Calculations on interstitial H in amorphous Ga-Zn oxide (Ga:Zn = 1:2) (156-atom sample no. 1, Fermi level at the conduction band minimum, against ½H2) with DD-PBE0 (remark: a learned potential made the glass; not checked against measurements) yield a formation energy at the most stable site (charge +1) of 0.10 eV, a formation energy at the most stable site (charge -1, counting only the hydride at -1) of -0.42 eV and a formation energy at the most stable site (charge -1, as a hydroxyl beside two trapped electrons) of -0.35 eV.

Calculations on hydrogen interstitial defect in amorphous In-Ga-Zn oxide of metal composition In:Ga:Zn = 4:2:3 (structure 3, 168 atoms per cell, E_F = E_C, μ = ½E(H₂)) with DD-PBE0 (remark: a learned potential made the glass; not checked against measurements; includes a lasting rearrangement of the glass) yield a formation energy at the most stable site (charge -1, as a hydroxyl beside two trapped electrons) of -1.05 eV.